DFT results

| crystal | symmetry | case | functional | remark | result | experiment |
|---|---|---|---|---|---|---|
| wurtzite MgTe | P63mc | +1.5% shear strain between [11-20] and [1-100] | DFT (PBEsol) | - | static dielectric constant 8.0 | unstrained MgTe (β, wurtzite, P63mc): static permittivity = 6.1 |
| trigonal Cs6OSe2 | No. 164 | - | hybrid DFT (HSE06) | - | calculated band gap 2.79 eV | - |
| Ba2SrCa | Cmmm | - | DFT (r2SCAN) | doubtful | mean Fermi velocity 2.452 10⁵ m/s | - |
| Ba2Al3Si | P-6m2 | on the lattice of Ba2Ga3Si | HISS+SOC | - | density of states within about 0.2 eV of the Fermi level 0.479 states/eV per atom | - |
| trigonal HgZn3S3Te | No. 156 | - | DFT (PBEsol) | - | volume 22.8 Å³ per atom | - |
| W2PtAg | Amm2 | - | DFT (PBEsol) | - | lowest optical phonon at the zone centre (negative if imaginary) 73.66 cm⁻¹; electron-phonon coupling constant λ 0.677; electrons' mean free path at 300 K 2.233 nm | - |
| orthorhombic Zn2CdO3 | No. 36 | - | DFT (r2SCAN) | - | formation energy -1.48 eV per atom | - |
| monoclinic BaSr2LaO4 | No. 8 | - | hybrid DFT (HSE06) | - | formation energy -2.70 eV per atom | - |